[r2SCAN+rVV10] ZrN(100) from a bare start, with 7.2 N per nm² substituted, each by 2 O, cell area 0.84 nm² (remark: a rebuilt layer, which a real surface needn't reach; from a provisional projection): mean O-Zr ICOHP (added O bonded to 2 Zr) = -6.29 eV, mean O-Zr bond order ICOBI (added O bonded to 2 Zr) = 0.91